Task: estimate the r²SCAN result for LaAuGe (P-6m2).
Answer: N(E) within ~0.2 eV of EF 0.553 states/eV per atom and ⟨vF⟩ 3.121 10⁵ m/s

Q: What does PET-OMat-S (machine-learned potential) give for the I_Se defect (4-fold site) in beta-CuSe (1 in 18)?
A: The substitutional energy is 0.33 eV.